- Mg14CuFeO16 in P4/mmm: DFT-PBEsol net spin moment 0.14 μB/atom
- hexagonal Hf10V3Ge in P63/mmc: DFT-PBE net spin moment 0.07 μB/atom
- orthorhombic WTi3O8 in C222, (010) plane strained biaxially by -3%: DFT-PBEsol net spin moment 0.12 μB/atom
- tetragonal Fe2OSe in P4/mmm: DFT (LDA) (remark: not the ground state) net spin moment 1.38 μB/atom
- RbFe2P6O18 in P-1: DFT-r2SCAN net spin moment 0.02 μB/atom
- CdNi2Cl6, ultrathin sheet, fixed MnNi2Cl6 cell: vdW-DF2 net spin moment 0.44 μB/atom
- Gd3RuAu5 in R-3: PBE+U net spin moment 2.37 μB/atom
- orthorhombic ZrMnSn2 in Pmm2, antiferromagnetic order between adjacent (010) planes: DFT-PBE net spin moment 0.00 μB/atom
- hexagonal SbVP2Cl2 in P-6m2: DFT (LDA) net spin moment 0.00 μB/atom
- trigonal CoNi5O6 in P-3m1, (0001) plane strained biaxially by +1.2%: SCAN net spin moment 0.08 μB/atom
- tetragonal NiFe in P4mm, (001) plane strained biaxially by -0.5%: DFT-PBE net spin moment 1.59 μB/atom; vs expt.: unstrained Fe0.5Ni0.5 (alloy, Fm-3m): saturation moment per atom = 1.56 μB (single crystal, 300 K, disordered, volume magnetization)
- rhombohedral SbFeNi2O6 in R3, (0001) plane strained biaxially by -1%: DFT-PBE (remark: doubtful) net spin moment 0.50 μB/atom